DFT results

Sr2TeF2 (I4/mmm) by r2SCAN meta-GGA -> calculated density 4.96 g/cc, E_hull (compound itself excluded from the hull) 16 meV/atom, crystal binding energy relative to isolated atoms 4.87 eV per atom